Computed values

Calculations on Hf6NiPt (space group Pm-3) with PET-OMat-S (machine-learned potential) yield a shear modulus (VRH average) of 27.25 GPa, an isotropic Young's modulus in the Voigt–Reuss–Hill (VRH) scheme of 76.15 GPa, an elastic stiffness constant C11 of 193.0 GPa, an elastic stiffness constant C12 of 88.52 GPa, an elastic stiffness constant C44 of 17.07 GPa and a Poisson's ratio (Hill) of 0.397.